First-principles data

HSE06 hybrid DFT predicts that Ba on Hf's site next to Nb on Hf's site in monoclinic HfO2 in P21/c (charge -2, spin 1/2, about C1 symmetry) has a spin population summed over all Ba atoms of 0.00 electrons, a spin population summed over all Hf atoms of 0.04 electrons, a spin population summed over all Nb atoms of 0.76 electrons and a spin population summed over all O atoms of 0.20 electrons.